Calculated properties

We ran HSE06 on r2SCAN geometries on an In atom (neighbours O at 2.04, 2.07, 2.11 and 2.11 Å; nearest metal Zn at 3.16 Å; 3.92 Å from the defect) at an O vacancy (charge +2; the missing O was bonded to 3 Ga; nearest metals Ga at 1.7 Å, Ga at 2.1 Å, Ga at 2.7 Å, Ga at 2.7 Å and In at 3.3 Å) in a-InGaZnO$_4$ (cooling rate 3 K/ps) (remark: such values missed their lab check, which had only other elements; a learned potential made the glass; includes a lasting rearrangement of the glass) and found that its ¹¹⁵In NMR quadrupolar coupling parameter C_Q is -231 MHz and its quadrupole asymmetry parameter η is 0.24.